Calculated properties

amorphous indium-gallium oxide (1:2 In:Ga), Ga atom (bonded to 6 O; to 5 O without the defect; 2.99 Å from the defect) at an O vacancy (charge 0; the missing O was bonded to 1 In and 2 Ga; nearest metals Ga at 1.6 Å, In at 1.7 Å, Ga at 1.9 Å, Ga at 3.0 Å and Ga at 3.4 Å) by r2SCAN (remark: not checked against measurements; a learned potential made the glass; with the core hole its sign may differ) -> initial-state Ga 1s core-level binding energy shift relative to the Ga average in the defect-free film -0.14 eV, initial-state contribution to the Ga 1s binding energy shift, referenced to the same atom with no defect present -0.16 eV
gas-phase addition reaction of MoO2Cl2 with HBr giving MoO(OH)BrCl2 by transition-state theory with Eckart tunneling on CCSD(T)//ωB97X-D3(BJ) (remark: not checked against measurements; may be far slower at low pressure; its basis overbinds saddles with such heavy atoms, so the barrier is probably too low) -> log10 rate constant (cm3 molecule-1 s-1, 100 °C, high-P limit) -22.6, log10 rate constant (cm3 molecule-1 s-1, 200 °C, high-P limit) -20.7, log10 rate constant (cm3 molecule-1 s-1, 300 °C, high-P limit) -19.4, log10 rate constant (cm3 molecule-1 s-1, 400 °C, high-P limit) -18.5